## K2CuNbS4 (Fddd)
r2SCAN+rVV10 results
m*_DOS (electrons): 1.9 m0
conduction band effective density of states Nc at 300 K: 6.3e+19 per cm³
spacing of the two lowest CBs: 0.00 eV
effective mass (holes): 1.2 m0
density of states effective mass of holes: 2.0 m0
valence band effective density of states Nv at 300 K: 7.1e+19 per cm³

## Cs3KO8Tc2 (#12)
r2SCAN meta-GGA results
m*_DOS (electrons): 2.1 m0
conduction band effective density of states Nc at 300 K: 7.8e+19 per cm³
separation between the lowest conduction band and the next one of the same spin: 0.03 eV
separation between Ec↑ and Ec↓: 0.40 eV
effective mass (holes): 8.8 m0
density of states effective mass of holes: 5.7 m0

## CuCoAlO4 (P4122)
r2SCAN+U results
m*_DOS (electrons): 7.8 m0
conduction band effective density of states Nc at 300 K: 5.5e+20 per cm³
separation between the lowest conduction band and the next one of the same spin: 0.00 eV
effective mass (holes): 4.9 m0
density of states effective mass of holes: 5.3 m0
valence band effective density of states Nv at 300 K: 3e+20 per cm³

## Br9Cs3Er2 (#167)
r2SCAN+rVV10 results
m*_DOS (electrons): 3.7 m0
conduction band effective density of states Nc at 300 K: 1.8e+20 per cm³
spacing of the two lowest CBs: 0.00 eV
effective mass (holes): 1.9 m0
density of states effective mass of holes: 1.7 m0
valence band effective density of states Nv at 300 K: 5.4e+19 per cm³

## Ba3InP3 (#62)
r2SCAN+rVV10 results
m*_DOS (electrons): 0.57 m0
conduction band effective density of states Nc at 300 K: 1.1e+19 per cm³
spacing of the two lowest CBs: 0.13 eV
effective mass (holes): 1.1 m0
density of states effective mass of holes: 1.6 m0
valence band effective density of states Nv at 300 K: 5.2e+19 per cm³

## Cs2NaAs7 (P21/c)
r2SCAN+rVV10 results
m*_DOS (electrons): 1.6 m0
conduction band effective density of states Nc at 300 K: 5.1e+19 per cm³
spacing of the two lowest CBs: 0.01 eV
effective mass (holes): 1.3 m0
density of states effective mass of holes: 1.2 m0
valence band effective density of states Nv at 300 K: 3.3e+19 per cm³

## ordered Ge0.5Si0.5 (#187)
r2SCAN meta-GGA results
m*_DOS (electrons): 2.0 m0
conduction band effective density of states Nc at 300 K: 7.1e+19 per cm³
spacing of the two lowest CBs: 0.46 eV
effective mass (holes): 0.36 m0
density of states effective mass of holes: 0.57 m0
valence band effective density of states Nv at 300 K: 1.1e+19 per cm³

## beta′-Mg9Si5
HSE06 hybrid DFT results
m*_DOS (electrons): 0.50 m0
conduction band effective density of states Nc at 300 K: 9e+18 per cm³
effective mass (holes): 0.26 m0
minimum hole effective mass over all directions: 0.10 m0
maximum hole effective mass over all directions: 0.98 m0
density of states effective mass of holes: 0.45 m0

## MnO8Se2 (#12)
r2SCAN+rVV10 results
m*_DOS (electrons): 4.9 m0
conduction band effective density of states Nc at 300 K: 2.7e+20 per cm³
separation between the lowest conduction band and the next one of the same spin: 0.30 eV
effective mass (holes): 6.6 m0
density of states effective mass of holes: 9.4 m0
valence band effective density of states Nv at 300 K: 7.2e+20 per cm³

## K2Ni3PdF12 (R-3m)
r2SCAN+U results
m*_DOS (electrons): 13 m0
conduction band effective density of states Nc at 300 K: 1.2e+21 per cm³
separation between the lowest conduction band and the next one of the same spin: 0.00 eV
separation between Ec↑ and Ec↓: 0.02 eV
effective mass (holes): 2.9 m0
density of states effective mass of holes: 2.9 m0

## Li3OsH7 (Cm)
r2SCAN meta-GGA results
m*_DOS (electrons): 3.7 m0
conduction band effective density of states Nc at 300 K: 1.8e+20 per cm³
spacing of the two lowest CBs: 0.93 eV
effective mass (holes): 6.4 m0
density of states effective mass of holes: 13 m0
valence band effective density of states Nv at 300 K: 1.2e+21 per cm³

## Li2CeCuCl8 (P-1)
r2SCAN+rVV10 results
m*_DOS (electrons): 40 m0
conduction band effective density of states Nc at 300 K: 6.4e+21 per cm³
separation between the lowest conduction band and the next one of the same spin: 0.00 eV
effective mass (holes): 17 m0
density of states effective mass of holes: 12 m0
valence band effective density of states Nv at 300 K: 1e+21 per cm³

## Rb2S4Te (#12)
r2SCAN+rVV10 results
m*_DOS (electrons): 1.5 m0
conduction band effective density of states Nc at 300 K: 4.7e+19 per cm³
spacing of the two lowest CBs: 0.21 eV
effective mass (holes): 1.1 m0
density of states effective mass of holes: 4.6 m0
valence band effective density of states Nv at 300 K: 2.5e+20 per cm³

## O4SnSr2 (#64)
r2SCAN meta-GGA results
m*_DOS (electrons): 0.40 m0
conduction band effective density of states Nc at 300 K: 6.4e+18 per cm³
spacing of the two lowest CBs: 2.08 eV
effective mass (holes): 5.6 m0
density of states effective mass of holes: 7.9 m0
valence band effective density of states Nv at 300 K: 5.6e+20 per cm³

## ordered RbI0.6Br0.4 (#12)
r2SCAN+rVV10 results
m*_DOS (electrons): 0.36 m0
conduction band effective density of states Nc at 300 K: 5.4e+18 per cm³
spacing of the two lowest CBs: 1.31 eV
effective mass (holes): 3.0 m0
density of states effective mass of holes: 3.8 m0
valence band effective density of states Nv at 300 K: 1.9e+20 per cm³

## O6Ra2TaTi (#139)
r2SCAN+U results
m*_DOS (electrons): 1.8 m0
conduction band effective density of states Nc at 300 K: 5.9e+19 per cm³
separation between the lowest conduction band and the next one of the same spin: 0.03 eV
effective mass (holes): 4.7 m0
density of states effective mass of holes: 9.9 m0
valence band effective density of states Nv at 300 K: 7.9e+20 per cm³

## Sr4O3F2 (C2/m)
r2SCAN meta-GGA results
m*_DOS (electrons): 0.53 m0
conduction band effective density of states Nc at 300 K: 9.7e+18 per cm³
spacing of the two lowest CBs: 1.48 eV
effective mass (holes): 4.3 m0
density of states effective mass of holes: 8.2 m0
valence band effective density of states Nv at 300 K: 5.9e+20 per cm³

## C11H8O3 (#2)
r2SCAN+rVV10 results
m*_DOS (electrons): 5.3 m0
conduction band effective density of states Nc at 300 K: 3.1e+20 per cm³
spacing of the two lowest CBs: 0.03 eV
effective mass (holes): 36 m0
density of states effective mass of holes: 18 m0
valence band effective density of states Nv at 300 K: 1.9e+21 per cm³

## C19H24Cl2N2O9 (#1)
r2SCAN+rVV10 results
m*_DOS (electrons): 8.1 m0
conduction band effective density of states Nc at 300 K: 5.8e+20 per cm³
spacing of the two lowest CBs: 1.38 eV
effective mass (holes): 11 m0
density of states effective mass of holes: 8.1 m0
valence band effective density of states Nv at 300 K: 5.8e+20 per cm³

## MnS3Zr (#11)
r2SCAN meta-GGA results
m*_DOS (electrons): 1.0 m0
conduction band effective density of states Nc at 300 K: 2.6e+19 per cm³
separation between the lowest conduction band and the next one of the same spin: 0.27 eV
effective mass (holes): 2.0 m0
density of states effective mass of holes: 1.8 m0
valence band effective density of states Nv at 300 K: 6.1e+19 per cm³

## Ba2CrO5 (#12)
r2SCAN meta-GGA results
m*_DOS (electrons): 12 m0
conduction band effective density of states Nc at 300 K: 1.1e+21 per cm³
spacing of the two lowest CBs: 0.00 eV
effective mass (holes): 3.7 m0
density of states effective mass of holes: 5.5 m0
valence band effective density of states Nv at 300 K: 3.2e+20 per cm³

## Ba2N3Ta (#64)
r2SCAN meta-GGA results
m*_DOS (electrons): 0.93 m0
conduction band effective density of states Nc at 300 K: 2.2e+19 per cm³
spacing of the two lowest CBs: 0.22 eV
effective mass (holes): 1.9 m0
density of states effective mass of holes: 2.3 m0
valence band effective density of states Nv at 300 K: 8.8e+19 per cm³

## C15H12Br2O (Cc)
r2SCAN+rVV10 results
m*_DOS (electrons): 7.2 m0
conduction band effective density of states Nc at 300 K: 4.9e+20 per cm³
spacing of the two lowest CBs: 0.04 eV
effective mass (holes): 14 m0
density of states effective mass of holes: 12 m0
valence band effective density of states Nv at 300 K: 1.1e+21 per cm³

## BiO6SbTe (#163)
r2SCAN meta-GGA results
m*_DOS (electrons): 0.52 m0
conduction band effective density of states Nc at 300 K: 9.4e+18 per cm³
spacing of the two lowest CBs: 0.65 eV
effective mass (holes): 1.2 m0
density of states effective mass of holes: 1.3 m0
valence band effective density of states Nv at 300 K: 3.5e+19 per cm³